{"compound": "CsKPdH4", "space_group": "I-4m2", "system": "(100)-oriented surface, 12.1 Å thick", "method": "AM05", "ionization potential [eV]": 4.1}
{"compound": "CrGaB2O6", "space_group": "R-3", "system": "neutral Ga-site vacancy (V_Ga), 40-site supercell, all Δμ = 0 relative to the elemental phases", "method": "r2SCAN meta-GGA", "formation energy [eV]": 7.9}
{"compound": "Sb2AsS2", "space_group": "C2/m", "system": "2D sheet, 2 layers thick", "method": "r2SCAN+D3(BJ)+SOC", "ionization potential [eV]": 4.6}
{"compound": "W3SeO12", "space_group": "R-3", "method": "EV93", "mean electronic relative permittivity": 7.229, "long-wavelength refractive index (mean over directions)": 2.689, "birefringence (extraordinary less ordinary index)": 0.057}
{"compound": "La2AsBi", "space_group": "R-3m", "system": "(11-20)-oriented surface, 8.9 Å thick", "method": "DFT (PBEsol)", "surface energy [J/m²]": 1.0}
{"compound": "HgZn6Te7", "space_group": "P1", "system": "I-for-Te substitution (I_Te) (site 1 of 7), 1/14 substitution", "method": "DFT-LDA", "calculated widest gap near the Fermi level [eV]": 0.682, "calculated gap between filled and empty levels [eV]": 0.000}
{"compound": "H4MnPO5F", "space_group": "P-1", "system": "Fe-for-Mn substitution (Fe_Mn), 1/4 substitution", "method": "rVV10", "remark": "doubtful: the cell isn't fully relaxed", "net spin moment of the cell [μB]": 19, "largest spin moment on one atom [μB]": 4.361}
{"compound": "Sn6GeSi5", "space_group": "Pm", "system": "Al-for-Si substitution (Al_Si) (site 3 of 5), 1/10 substitution", "method": "SG4", "remark": "doubtful: it includes the strain energy of another functional's geometry", "substitution energy [eV]": 0.1}
{"compound": "In3GaSe2S2", "space_group": "Cm", "system": "neutral In vacancy (next to 1 Ga, 1 S and 2 Se), 24-atom cell", "method": "optB86b-vdW", "calculated widest gap near the Fermi level [eV]": 1.053, "calculated gap between filled and empty levels [eV]": 0.000}
{"compound": "Mg4SnSiO8", "space_group": "P3m1", "system": "neutral Mg-site vacancy (V_Mg) (site 2 of 2), 42-site supercell, all Δμ = 0 relative to the elemental phases", "method": "MACE-MPA-0 (machine-learned potential)", "formation energy [eV]": 7.6}
{"compound": "Nb2Pt3", "space_group": "Immm", "method": "PET-MAD-S 1.6 (machine-learned potential)", "bulk modulus [GPa]": 208}
{"compound": "trinickel aluminide", "space_group": "Pmmn", "system": "(100)-oriented surface, 6.1 Å thick", "method": "WC", "work function [eV]": 4.9}
{"compound": "InSnSe3", "space_group": "P-31m", "method": "rVV10", "formation energy [eV per atom]": -0.3}
{"compound": "Sr2PoS", "space_group": "P4/mmm", "method": "RPA@r2SCAN", "energy of mixing from SrPo and SrS in the Fm-3m structure [meV/atom]": 147.2}
{"compound": "A15 Mo3Ge", "space_group": "Pm-3n", "system": "W substituting for Mo, 8.33% W", "method": "r2SCAN+D3(BJ)", "density of states within about 0.4 eV of the Fermi level [states/eV per atom]": 0.462}
{"compound": "calcium metagermanate wollastonite", "space_group": "P-1", "system": "Ag-for-Ca substitution (Ag_Ca) (site 3 of 3), 1/6 substitution", "method": "r2SCAN meta-GGA", "net spin moment of the cell [μB]": 1, "largest spin moment on one atom [μB]": 0.476}
{"compound": "TiRhSi", "space_group": "Pnma", "system": "(100)-oriented surface, 6.2 Å thick", "method": "HSE06 hybrid DFT", "work function [eV]": 3.1}
{"compound": "AuIn8Bi2", "space_group": "C2/m", "system": "(100)-oriented surface, 8.5 Å thick", "method": "MVS", "density of states within about 0.2 eV of the Fermi level [states/eV per atom]": 0.451}
{"compound": "UPd5Al2", "space_group": "Fmmm", "system": "neutral Al-site vacancy (V_Al), 32 atoms/cell", "method": "DFT (PBEsol)", "density of states within about 0.4 eV of the Fermi level [states/eV per atom]": 1.061, "spin polarisation near the Fermi level [%]": 72.65, "net spin moment of the cell [μB]": 7.821, "largest spin moment on one atom [μB]": 1.791}
{"compound": "Ru2Co3Ni5Ag6", "space_group": "P1", "method": "r2SCAN meta-GGA", "remark": "doubtful", "formation energy [eV per atom]": 0.3}
{"compound": "MgCd2HgTe4", "space_group": "R3m", "method": "DFT (PBEsol)", "bulk modulus [GPa]": 40}
{"compound": "CdSn5Se6", "space_group": "C2/m", "system": "(010)-oriented surface, 6.3 Å thick", "method": "TM", "work function [eV]": 4.3}
{"compound": "Tl2HgSe2", "space_group": "Pbam", "method": "r2SCAN meta-GGA", "hole mass (harmonic mean over directions) [m_e]": 1.512, "shear modulus (Hill average) [GPa]": 4.52, "Young's modulus (Hill average) [GPa]": 12.39, "Poisson's ratio (Hill average)": 0.372, "longitudinal speed of sound in a polycrystal [km/s]": 1.655, "transverse speed of sound in a polycrystal [km/s]": 0.747}
{"compound": "YCuMoWO8", "space_group": "P1", "method": "BEEF-vdW", "onset of strong absorption (10 per μm) [eV]": 1.678, "reflectance at 589 nm [%]": 20.47, "refractive index at 589 nm": 2.293, "extinction coefficient at 589 nm": 0.830, "refractive index at 193 nm": 2.021, "extinction coefficient at 193 nm": 1.013}
{"compound": "kotulskite (palladium monotelluride)", "space_group": "P6_3/mmc", "system": "Zr-for-Pd substitution (Zr_Pd), 1/16 substitution", "method": "SG4", "density of states within about 0.4 eV of the Fermi level [states/eV per atom]": 0.564}
{"compound": "MgHgZn2Se4", "space_group": "I-4", "method": "DFT-LDA", "hole mass (harmonic mean over directions) [m_e]": 0.183}
{"compound": "RuB", "space_group": "I41md", "system": "(100) surface, 8.5 Å film", "method": "rMS-RPBEl", "density of states within about 0.2 eV of the Fermi level [states/eV per atom]": 0.595}
{"compound": "Li2SiO3", "space_group": "Cmc21", "system": "neutral O vacancy (4-fold site), 36-atom cell, from the pure elements", "method": "LAK", "remark": "doubtful: it includes the strain energy of another functional's geometry", "formation energy [eV]": 6.3}
{"compound": "Cs3IrH6", "space_group": "Fm-3m", "system": "(110)-oriented surface, 9.5 Å thick", "method": "r2SCAN+D3(BJ)+SOC", "surface energy [J/m²]": 0.4}
{"compound": "HfTi2Si2", "space_group": "P4/mbm", "system": "(100)-oriented surface, 10.3 Å thick", "method": "r2SCAN meta-GGA", "density of states within about 0.2 eV of the Fermi level [states/eV per atom]": 0.831}
{"compound": "Mg3CdZn2Se6", "space_group": "Cm", "system": "P substituting for Se (site 2 of 6), 1 in 18", "method": "HSE06+SOC", "remark": "doubtful: a hybrid seldom loses a moment, so this one has probably kept a false state from its start", "calculated widest gap near the Fermi level [eV]": 1.719, "net spin moment of the cell [μB]": 0.087, "largest spin moment on one atom [μB]": 0.011}
{"compound": "MgCd2Se2Te", "space_group": "P3m1", "system": "neutral native Te interstitial (Te_i), 24-site supercell, all Δμ = 0 relative to the elemental phases", "method": "r2SCAN+rVV10", "remark": "doubtful: it includes the strain energy of another functional's geometry", "formation energy [eV]": 2.0}